compound & system & functional & remark & result \\
\hline
diamond (carbon) & vanadium on a lattice site, charge state -1, S = 1, approximately T$_d$ symmetry & HSE06 & - & net spin magnetization summed over all C sites 0.31 electrons; net spin magnetization summed over all V sites 1.69 electrons \\
germanium-I & carbon-vacancy complex, at the experimental lattice constants, -1 charge state, spin-1/2, near-Cs symmetry & DD-PBE0 on HSE06 geometries & sensitive to the k-mesh & net spin magnetization summed over all C sites 0.45 electrons; net spin magnetization summed over all Ge sites 0.55 electrons \\
4H-silicon carbide & carbon interstitial paired with titanium on the silicon site, polytype 4H, quasicubic (k) Si lattice site, defect charge +1, total spin 1/2, point group ≈ Cs & r²SCAN on HSE06 geometries & this charge is never the stable one & net spin magnetization summed over all C sites 0.60 electrons; net spin magnetization summed over all Si sites 0.13 electrons; net spin magnetization summed over all Ti sites 0.28 electrons \\